DFT results

Q: What does r2SCAN+rVV10 give for a neutral vacancy on the Si sublattice (site 4 of 5) in Ni₆Pt₂Ge₃Si₅ in Pm (32-atom cell)?
A: The density of states within about 0.4 eV of the Fermi energy is 0.297 states/eV per atom.

Q: What does r2SCAN+rVV10 give for the (001) facet of CoTiP in Pnma (6.8 Å film)?
A: The workfunction is 3.92 eV.

Q: What does HSE06 give for the (100) facet of HgCd₂Te₃ in Imm2 (9.2 Å film)?
A: The VBM depth below vacuum is 5.63 eV.

Task: estimate the PET-OMat-S (machine-learned potential) result for Au substituting for Pt (site 3 of 3) in Sr2CaPt4Ga3 in C222 (1 in 12).
Answer: energy of substitution 0.38 eV

Task: estimate the r2SCAN+rVV10 result for the (010) facet of HfBi₂FeO₆ in P2₁/c (9.0 Å film).
Answer: electron affinity 3.37 eV

Q: What does HSE06 give for the (010) facet of Sn₂Pd₄Ca₃ in C2/m (4.5 Å film)?
A: The workfunction is 2.72 eV.

Q: What does PBEsol give for Pd incorporated on the Sb sublattice in famatinite Cu₃SbS₄ in I4̄2m (1 in 4)?
A: The energy of substitution is 0.29 eV.

Q: What does SevenNet-0+D3(BJ) (machine-learned potential) give for P incorporated on the Ga sublattice in gallium arsenide (1 in 16)?
A: The energy of substitution is 1.25 eV.

Task: estimate the optB88-vdW result for the (10-11) surface of ZrTi6Sb6 in P6/mmm (12.9 Å film).
Answer: workfunction 4.01 eV

Task: estimate the r2SCAN+D3(BJ)+SOC result for a two-dimensional structure of PtSn₂NbS₈ in P2/m (2 layers) (remark: doubtful).
Answer: density of states within about 0.2 eV of the Fermi energy 0.296 states/eV per atom

Q: What does r2SCAN+SOC give for AlZr₄Ge₇ in C2?
A: The density of states within about 0.4 eV of the Fermi energy is 0.217 states/eV per atom.

Task: estimate the r2SCAN+rVV10 result for Mn incorporated on the Co sublattice (site 1 of 2) in C14 Co₂Ta (1 in 24).
Answer: density of states within about 0.4 eV of the Fermi energy 1.224 states/eV per atom, degree of spin polarisation around EF -15.01 %, total spin moment ms of the cell 37.28 μB and largest on-site spin moment 2.807 μB

Q: What does HSE12 give for the (100) facet of Sn₂AuPdLa in P4/nmm (6.9 Å film)?
A: The theoretical E_gap is 0.00 eV.

Task: estimate the PET-MAD-S 1.6 (machine-learned potential) result for PbCaOPo in P4/nmm.
Answer: ΔH_mix relative to Pb₂OPo (P4/nmm) and Ca₂OPo (P4/nmm) 138.6 meV/atom

Task: estimate the LDA result for a neutral O interstitial defect in Ga₃In₅P₈ in Cm (32-atom cell, from the pure elements) (remark: doubtful: it includes the strain energy of another functional's geometry).
Answer: defect formation enthalpy ΔHf -2.09 eV

Task: estimate the PET-OMat-S (machine-learned potential) result for the (100) facet of Ga₂Ni₂Ba in I4/mmm (4.2 Å film).
Answer: surface energy γ 0.66 J/m^2